Calculated properties

| Crystal | Space group | System | Functional | Remark | Result |
|---|---|---|---|---|---|
| Ta3Cr4 | I4/mmm, tetragonal | in the Ta3Nb4 lattice | PBEsol | - | mean NN distance 2.801 Å; mean bond length between the Cr site and its 8 nearest neighbours 2.824 Å |
| platinum diphosphide (PtP2) | Pa-3, cubic | in the PtAs2 lattice | r2SCAN | - | mean NN distance 2.343 Å; mean bond length between the P site and its 4 nearest neighbours 2.458 Å |
| NbMn8Fe3 | P3m1, trigonal | in the NbMn8Ru3 lattice | PBEsol | doubtful | mean NN distance 2.377 Å; mean bond length between the Fe site and its 16 nearest neighbours 2.729 Å |
| RuCo6 | C2/m, monoclinic | (100) in-plane biaxial strain of +1%, no out-of-plane cell relaxation | PBEsol | - | mean NN distance 2.455 Å; shortest Co–X distance (X in the first shell) 2.436 Å; longest Co bond length in the first coordination shell 2.558 Å |